{"compound": "atomic ruthenium on the Ru(0001) surface precovered with nitrogen at 5.9 atoms/nm²", "system": "periodic surface cell of 1.02 square nanometres", "method": "rev-vdW-DF2", "minimum Ru(ads)-Ru(surf) bond distance [angstrom]": 2.59}